Simulation summary

When an O atom (bonded to 2 Ga and 1 Zn; 3.26 Å from the defect) at interstitial H (charge -1; as H on metal; nearest metals Zn at 1.7 Å, In at 1.8 Å, Ga at 2.8 Å, In at 3.2 Å and Zn at 3.2 Å) in amorphous In-Ga-Zn-O (In:Ga:Zn = 1:3:2) is calculated with DFT-r2SCAN (remark: such values missed their lab check; a learned potential made the glass; the structure isn't a minimum in HSE06; usually not the lowest form at this charge), the electric quadrupole coupling constant C_Q of the O-17 nucleus is 4.49 MHz and the EFG asymmetry parameter η is 0.10.
We ran HSE06 on r²SCAN geometries on an O atom (bonded to 4 In; 2.94 Å from the defect) at an O vacancy holding one H (charge -1; as H on metal; the missing O was bonded to 3 In; nearest metals In at 2.1 Å, In at 2.2 Å, In at 2.4 Å, Ga at 2.9 Å and In at 3.5 Å) in amorphous In-Ga-Zn oxide (In:Ga:Zn = 10:1:1) (remark: such values missed their lab check; a learned potential made the glass; it may ionize in a larger cell; metals trap two of the electrons, and in HSE06 such forms are almost never as stable as charge +1; includes a lasting rearrangement of the glass; the sign means little, as η is near 1) and found that its electric quadrupole coupling constant C_Q of the O-17 nucleus is 2.06 MHz.